r2SCAN meta-GGA predicts that La2PtSi2 (space group C2/m) has a bulk modulus of 77 GPa. r2SCAN meta-GGA predicts that tetragonal Zr4CaN5 (space group No. 87) has a bulk modulus of 232 GPa. DFT (PBEsol) predicts that hexagonal In3CuZr5 (space group No. 193) has a bulk modulus of 110 GPa. r2SCAN meta-GGA predicts that orthorhombic Bi2Y3Te (space group No. 71) has a bulk modulus of 61 GPa.